GGA-PBEsol predicts that migration of the Mg_Ni–V_Ni pair in fcc Ni (path: the lowest for long-range travel) (remark: the same calculation in RPBE missed its lab check) has a migration volume (positive if pressure raises the barrier) of 1.5 Å^3, a strain derivative of the migration barrier for biaxial strain in the (111) plane (tensile positive), minimum over orientations of -39 meV/%, a dE_m/dε for in-plane biaxial strain, (111) plane (ε > 0 in tension, max. over orientations) of -23 meV/%, a lower limit over orientations of the slope of hopping barrier versus tensile strain, uniaxial loading along [100] of -91 meV/% and a largest (most positive) strain coefficient of the migration energy among orientations, under uniaxial tension along [100] of 55 meV/%. HSE gives Zn hopping between interstitial positions in zinc-blende AlAs (path: the lowest for long-range travel, charge 0) (remark: a rival form or path lies close; not checked against measurements) a migration volume (positive if pressure raises the barrier) of 3.1 Å^3, a dE_m/dε for in-plane biaxial strain, (001) plane (ε > 0 in tension) of -16 meV/%, a lower limit over orientations of the slope of hopping barrier versus tensile strain, uniaxial loading along [110] of -49 meV/% and a largest (most positive) strain coefficient of the migration energy among orientations, under uniaxial tension along [110] of 34 meV/%. r²SCAN predicts that La migration by the vacancy mechanism in cubic Y2O3 [Ia-3] (path: the lowest for long-range travel, on Y's site, paired with a vacancy of Y, charge -3) (remark: a rival form or path lies close; not checked against measurements) has a migration volume (positive if pressure raises the barrier) of -0.8 Å^3, a strain derivative of the migration barrier for biaxial strain in the (001) plane (tensile positive), minimum over orientations of -132 meV/%, a dE_m/dε for in-plane biaxial strain, (001) plane (ε > 0 in tension, max. over orientations) of 142 meV/%, a lower limit over orientations of the slope of hopping barrier versus tensile strain, uniaxial loading along [110] of -144 meV/% and a largest (most positive) strain coefficient of the migration energy among orientations, under uniaxial tension along [110] of 92 meV/%. r²SCAN predicts that migration of the Fe_Sc–V_Sc pair in bixbyite Sc2O3 (path: the lowest for long-range travel, charge -3) (remark: a rival form or path lies close; not checked against measurements) has a migration volume (positive if pressure raises the barrier) of -1.6 Å^3. r²SCAN gives Si hopping between interstitial positions in c-BN (path: the lowest for long-range travel, charge +2) (remark: a rival form or path lies close; not checked against measurements) a migration volume (positive if pressure raises the barrier) of -1.6 Å^3, a strain derivative of the migration barrier for biaxial strain in the (001) plane (tensile positive), minimum over orientations of -4 meV/%, a dE_m/dε for in-plane biaxial strain, (001) plane (ε > 0 in tension, max. over orientations) of 164 meV/%, a lower limit over orientations of the slope of hopping barrier versus tensile strain, uniaxial loading along [110] of -101 meV/% and a largest (most positive) strain coefficient of the migration energy among orientations, under uniaxial tension along [110] of 173 meV/%. r²SCAN predicts that migration of the C_N–V_N pair in sinoite (Si2N2O) (path: the lowest for long-range travel along one line, charge 0) (remark: a rival form or path lies close; not checked against measurements) has a migration volume (positive if pressure raises the barrier) of 6.3 Å^3, a dE_m/dε for in-plane biaxial strain, (001) plane (ε > 0 in tension) of -124 meV/% and a strain coefficient of the migration energy under uniaxial tension along [100] of -72 meV/%. RPBE gives migration of the Re_Au–V_Au pair in face-centered cubic Au (path: the lowest for long-range travel) (remark: the same calculation in PBEsol missed its lab check) a migration volume (positive if pressure raises the barrier) of 5.8 Å^3, a strain derivative of the migration barrier for biaxial strain in the (111) plane (tensile positive), minimum over orientations of -36 meV/%, a dE_m/dε for in-plane biaxial strain, (111) plane (ε > 0 in tension, max. over orientations) of -15 meV/%, a lower limit over orientations of the slope of hopping barrier versus tensile strain, uniaxial loading along [100] of -63 meV/% and a largest (most positive) strain coefficient of the migration energy among orientations, under uniaxial tension along [100] of 27 meV/%. HSE gives Ru hopping between interstitial positions in rhombohedral LaAlO3 (path: the lowest for long-range travel, charge +1) (remark: rough, as the host's stress is far from linear; a rival form or path lies close; an unconfirmed saddle; depends on the cell's size; not checked against measurements) a migration volume (positive if pressure raises the barrier) of 4.8 Å^3.